Calculated properties

ZrFeAs (space group P-62m), compare: mixture / PBE against the same mixture / PBE decomposition energy Ed (compound minus competing-phase mixture) 20 meV atom⁻¹
LuCCl (space group C2/m), compare: mixture / PBE against the same mixture / PBE decomposition energy Ed (compound minus competing-phase mixture) 99 meV atom⁻¹
YNbSi (yttrium niobium silicide) (space group P4/nmm, #129), compare: mixture / PBE against the same mixture / PBE decomposition energy Ed (compound minus competing-phase mixture) -21 meV atom⁻¹
Si2(CN2)N2 (space group Aea2), compare: mixture / PBE against the same mixture / PBE decomposition energy Ed (compound minus competing-phase mixture) 79 meV atom⁻¹